Simulation summary

1. La2ZnPtO6 [P21/c], La vacancy, in the growth that favours it most: r2SCAN with HSE06 band edges (remark: further charges may be stable) formation energy with Fermi level at valence band top (charge -2) 6.08 eV, formation energy with Fermi level at valence band top (charge -3) 6.96 eV